Within hybrid DFT (HSE06), the Zn-Cu pair (Zn_Si–Cu_i) in silicon (charge +1, spin 1, about C3v symmetry, nucleus: Si with 4 Si at 2.35 to 2.38 Å and 1 Cu at 2.55 Å, 2.35 Å from the atom with the most spin, mean of 3 alike) (remark: the ground state is unsure; probably depends on the cell's size) is found to have a net unpaired spin inside the atomic Voronoi polyhedron of 0.010 electrons, a local s-channel spin population (PAW-sphere projection) of -0.001 electrons, a p-projected spin magnetization within the atom's PAW sphere of 0.001 electrons and a d-projected spin magnetization within the atom's PAW sphere of 0.004 electrons.